HfSi2 in No. 63, C49 structure, axes c < a < b, in tension along [100], other stresses relaxed by r2SCAN → small-strain Young's modulus 211 GPa
NbN in No. 225, in compression along [100], other stresses relaxed by r2SCAN (remark: in r2SCAN the structure is unstable, or nearly so, even before it's strained) → small-strain Young's modulus 649 GPa
WC in No. 187, WC-type structure, in compression along [0001], other stresses relaxed by r2SCAN → small-strain Young's modulus 936 GPa
V2AlC in No. 194, MAX-phase structure, in tension along [0001], other stresses relaxed by r2SCAN → small-strain Young's modulus 294 GPa
MgF2 in P42/mnm, rutile-type structure, in tension along [110], other stresses relaxed by r2SCAN → small-strain Young's modulus 206 GPa